Calculated properties

crystal; case; theory; remark; result
uncovered (111) face of iridium; "F atom (bonded to Ir of the surface; one of 2 alike) of reacted XeF2 (split into Xe (on Ir) and 2 × F (on Ir)), areal coverage of 0.98 per square nanometer"; RPBE ΔSCF on r2SCAN+rVV10 geometries; "its lab check passed, but had no case like this; other products may be lower"; F 1s XPS peak position on a Fermi-referenced binding-energy scale calibrated with one measured line 681.96 eV
amorphous HfO2 with 6.7 OH per nm²; F atom (bonded to C, and to Hf of the surface) of intact adsorbed CHF3, coverage 0.84 per nm²; PBEsol ΔSCF on r2SCAN+rVV10 geometries; "its lab check passed, but had no case like this; one small patch, and a learned potential made the glass"; F 1s XPS peak position on a binding-energy scale zeroed at the adsorbate-free surface's vacuum level and calibrated with one measured line 693.00 eV